DFT results

HSE06 predicts that N_O in a-InGaZnO₄ (mean over 3 sites with 2 Ga + 1 Zn around the replaced O) (remark: a learned potential made the glass; not checked against measurements, and a related check on crystals missed; the RPA puts such levels lower in energy) has a transition level below conduction band (+1/-1) of 0.86 eV.